First-principles data

According to r2SCAN+rVV10, monoclinic VC$_{10}$O$_6$N$_3$H$_8$ (C2) has a mean Bader charge (V) of 2.22 e, a mean Bader charge (C) of 0.65 e, a mean Bader charge (O) of -1.12 e, a mean Bader charge (N) of -1.37 e and a mean Bader charge (H) of 0.26 e.
At the r2SCAN+rVV10 level, rhombohedral Sr$_2$SeS (R$\bar{3}$m) shows an electron effective mass of 0.41 electron masses.